Calculated properties

Formula; Space group; Case; Theory; Remark; Intragrain lattice thermal conductivity along a for a grain size of 100 nm [W/mK]; b-axis κph within one 100 nm crystallite [W/mK]; Phonon thermal conductivity in the c direction inside one 100 nm grain [W/mK]
Al2Ba2CaF14Mg; C2/c; temperature: 300 K; r²SCAN; -; 1.2; 1.6; 1.2
kyanite-type Al2GeO5; -; temperature: 600 K; r²SCAN; -; 7.1; 5.6; 6.8
C14H12Co3N2O12; P-1; temperature: 300 K; r2SCAN+rVV10; -; 2.3; 2.0; 2.6
barium zinc niobate; P-3m1; temperature: 300 K; r²SCAN; -; 3.2; 3.2; 2.7
FHo4Na5O16Si4; I-4; temperature: 300 K; r²SCAN; -; 1.4; 1.4; 1.9
SSe5Sr6; C2/m; temperature: 300 K; r2SCAN+rVV10; -; 6.0; 5.2; 6.0
ordered W0.25Mo0.75Te0.5S1.5; P-6m2; temperature: 600 K; r2SCAN+rVV10; "metallic, and in good metals electrons carry most of the heat; the lattice part leaves out scattering by electrons, so may be too high"; 21; 21; 0.23
Cu2MgSnTe4; P-42m; at 300 K; r2SCAN+rVV10; "metallic, and in good metals electrons carry most of the heat; the lattice part leaves out scattering by electrons, so may be too high"; 3.7; 3.7; 3.0